Computed values

## bare tungsten(110), HfI4 adsorbed on a full inhibitor layer of aniline (bound by aniline → C6H6N* + ½ H2; 2.7 per nm²), 1.48 nm² supercell
r²SCAN+rVV10 results
remark: not checked against measurements
molecular adsorption energy (negative if bound): -1.05 eV

## hydroxylated monoclinic HfO2(-111), with 2.3 terminal OH and 2.3 bridging OH per nm², reaction MoCl5 → MoCl4* + Cl*, 1.31 nm² cell, gas at 10 Pa
transition-state theory on HSE06-D3(BJ)//r²SCAN+rVV10 results
remark: r2SCAN+rVV10 missed its lab check on sticking probabilities; a higher saddle may lie on the way; an unconfirmed saddle; from a constrained structure, not a true saddle; includes a rearrangement of the surface; other bonds change too; the saddle covers only part of the step; the saddle may be that of another motion
Arrhenius activation energy of the reaction from the adsorbed state (250 °C): 0.26 eV
log10 of the rate constant of the reaction from the adsorbed state in s⁻¹ (250 °C): 10.1
log10 of the forward rate per site in s⁻¹, ignoring the reverse reaction (250 °C): 4.1